DFT results

- hexagonal diamond silicon, biaxially strained by +3% in the (0001) plane: DFT-PBEsol shear sound speed (polycrystalline) 5.135 km/s, Debye temperature derived from elastic moduli 610.9 K [measured: unstrained Si (Fd-3m): transverse speed of sound = 5.33 km/s, Debye temperature = 649 K (0 K, from elastic constants)]
- B₂NP (space group I4̄2d): GFN1-xTB (tight binding) shear sound speed (polycrystalline) 8.025 km/s, Debye temperature derived from elastic moduli 1280 K
- ordered CdSe₀.₅S₀.₅ (space group Cm): DFT-PBEsol shear sound speed (polycrystalline) 1.737 km/s, Debye temperature derived from elastic moduli 195.6 K
- LiNaSe (space group F4̄3m): DFT-PBEsol shear sound speed (polycrystalline) 2.168 km/s, Debye temperature derived from elastic moduli 257.1 K
- PbSn₃Se₄ (space group Pm3̄m): DFT-PBEsol shear sound speed (polycrystalline) 2.110 km/s, Debye temperature derived from elastic moduli 233.7 K
- GaBAs₂ (space group R3m), biaxially strained by +0.8% in the (0001) plane: DFT-PBEsol shear sound speed (polycrystalline) 3.468 km/s, Debye temperature derived from elastic moduli 433.7 K
- ordered CaSe₀.₅S₀.₅ (space group P4/mmm): PET-OMAD-S (machine-learned potential) shear sound speed (polycrystalline) 3.293 km/s, Debye temperature derived from elastic moduli 377.3 K
- MgCaS₂ (space group P4/mmm): DFT-PBEsol shear sound speed (polycrystalline) 4.146 km/s, Debye temperature derived from elastic moduli 502.6 K